Simulation summary

compound	symmetry	case	theory	remark	result
Sn3S2Se4	P-3m1	+1.5% biaxial strain in the (0001) plane	rVV10	doubtful: it relaxed to a cell whose proportions differ from the given one's by over 8%	energy relative to the unstrained cell 3.626 meV/atom; mean in-plane stress, positive in tension 1.457 GPa
cubic VCoSi	F-43m, cubic	+0.8% biaxial strain in the (001) plane	MS2	-	energy relative to the unstrained cell 1.881 meV/atom; mean in-plane stress, positive in tension 2.857 GPa
stannite Cu₂CdGeSe₄	-	+1.6% uniaxial strain along [100]	AM05	-	energy relative to the unstrained cell 0.693 meV/atom; uniaxial stress, positive in tension 0.604 GPa
rutile GeO₂	P4₂/mnm, tetragonal	+1.8% shear strain between [001] and [100]	rigid-ion Morse (force field)	-	energy relative to the unstrained cell 1.606 meV/atom; shear stress 3.042 GPa
rhombohedral HgBe₃S₃Se	R3m, rhombohedral	+2% uniaxial strain along [11-20]	DFT (PBEsol)	-	energy relative to the unstrained cell 2.079 meV/atom; uniaxial stress, positive in tension 1.903 GPa
hexagonal RuPd₅	P-62m, hexagonal	-1.5% uniaxial strain along [11-20]	r2SCAN+rVV10	-	energy relative to the unstrained cell 2.126 meV/atom; uniaxial stress, positive in tension -3.051 GPa
tetragonal FePd₂Cu	P4/mmm, tetragonal	-1.5% uniaxial strain along [001]	EAM (force field)	-	energy relative to the unstrained cell 0.452 meV/atom; uniaxial stress, positive in tension -0.677 GPa
MgMoN2	P63/mmc	+2.25% shear strain between [0001] and [11-20]	DFT (r2SCAN)	-	energy relative to the unstrained cell 2.760 meV/atom; shear stress 4.072 GPa
GdTaO4	P2/c	+2% biaxial strain in the (001) plane, other dimensions held	PET-OMat-S (machine-learned potential)	-	energy relative to the unstrained cell 8.898 meV/atom; mean in-plane stress, positive in tension 5.174 GPa
trigonal ordered Sn₀.₅Ge₁.₅C	P3m1, trigonal	+1.6% biaxial strain in the (0001) plane, other dimensions held	PET-OMAD-S (machine-learned potential)	-	energy relative to the unstrained cell 6.098 meV/atom; mean in-plane stress, positive in tension 3.533 GPa
tetragonal BeZnGe₂As₄	I-4, tetragonal	+6.75% shear strain between [100] and [001]	DFT (r2SCAN)	-	energy relative to the unstrained cell 19.05 meV/atom; shear stress 4.283 GPa
monoclinic NbP₂	C2/m, monoclinic	+1.2% uniaxial strain along [010]	HISS+SOC	-	energy relative to the unstrained cell 2.300 meV/atom; uniaxial stress, positive in tension 4.016 GPa
tetragonal ordered AlP₀.₅As₀.₅	P-4m2, tetragonal	+1.2% uniaxial strain along [001]	GFN1-xTB (tight binding)	-	energy relative to the unstrained cell 0.588 meV/atom; uniaxial stress, positive in tension 0.740 GPa
GeSi3	P-4m2	-0.75% biaxial strain in the (001) plane	Tersoff (force field)	-	energy relative to the unstrained cell 1.077 meV/atom; mean in-plane stress, positive in tension -1.119 GPa
rhombohedral Sb₂Se₂Te	R-3m, rhombohedral	+3% shear strain between [11-20] and [0001]	r2SCAN+rVV10	-	energy relative to the unstrained cell 1.777 meV/atom; shear stress 0.645 GPa
AlBN2	R3m	+1.5% uniaxial strain along [0001]	PET-OMat-S (machine-learned potential)	-	energy relative to the unstrained cell 3.714 meV/atom; uniaxial stress, positive in tension 9.600 GPa
HP-Bi₂O₃	P31c, trigonal	+0.8% biaxial strain in the (10-10) plane	DFT (PBEsol)	-	energy relative to the unstrained cell 0.624 meV/atom; mean in-plane stress, positive in tension 0.793 GPa
GeSiO4	Cmmm	-0.8% biaxial strain in the (010) plane	DFT (r2SCAN)	-	energy relative to the unstrained cell 3.204 meV/atom; mean in-plane stress, positive in tension -6.886 GPa
L21 FeCo₂Ge	-	+0.8% uniaxial strain along [111]	MACE-MPA-0 (machine-learned potential)	-	energy relative to the unstrained cell 0.781 meV/atom; uniaxial stress, positive in tension 2.625 GPa
tetragonal CaZr₂Ir₂	I4/mmm, tetragonal	-3% biaxial strain in the (001) plane	PET-OMAD-S (machine-learned potential)	-	energy relative to the unstrained cell 21.46 meV/atom; mean in-plane stress, positive in tension -5.102 GPa
orthorhombic HgO	-	+2% biaxial strain in the (001) plane	PET-OMAD-S+D3(BJ) (machine-learned potential)	-	energy relative to the unstrained cell 3.448 meV/atom; mean in-plane stress, positive in tension 1.800 GPa
KTaO3	Pm-3m	+2.4% shear strain between [001] and [110]	DFT (r2SCAN)	-	energy relative to the unstrained cell 2.460 meV/atom; shear stress 2.585 GPa
trigonal LaY₂LuO₆	P3m1, trigonal	-1% biaxial strain in the (0001) plane	DFT (PBEsol)	-	energy relative to the unstrained cell 2.353 meV/atom; mean in-plane stress, positive in tension -2.777 GPa
tetragonal PtS	P4₂/mmc, tetragonal	-1% uniaxial strain along [100]	PET-OMat-S (machine-learned potential)	-	energy relative to the unstrained cell 0.733 meV/atom; uniaxial stress, positive in tension -1.240 GPa